Computed values

## hydroxylated monoclinic HfO$_2$ ($\bar{1}$11) facet with 2.3 terminal OH and 2.3 μ-OH groups per nm², surface O atom (bonded to 3 Hf, and to C of the adsorbate; 1.0 Å below the adsorbate-free surface's top heavy atom) beside intact adsorbed COS, θ = 0.76 nm⁻²
r2SCAN ΔSCF on r2SCAN+rVV10 geometries results
remark: its lab check passed, but had no case like this; at best metastable, as a reacted form is lower
O 1s binding energy (referenced to the vacuum level of the adsorbate-free surface, calibrated to one measured line): 537.42 eV
XPS chemical shift of O 1s from the substrate component: 2.21 eV
ΔBE_initial(O 1s) vs. substrate peak: 1.69 eV
screening component of the substrate-referenced oxygen 1s binding-energy shift: 0.52 eV